Calculated properties

α-cristobalite SiO2(101) with 4.9 × 10¹⁴ F atoms/cm², recoil ejection of O from the surface, 1.63 nm² slab at 0 K, O launched at 11.92 eV along the outward normal from 1.42 Å below the top atom, 2 bonds to substrate Si, single run
functional: r²SCAN molecular dynamics
rise of the O (at 92.49 fs): 3.51 Å
rise of the O (at 128.42 fs): 4.03 Å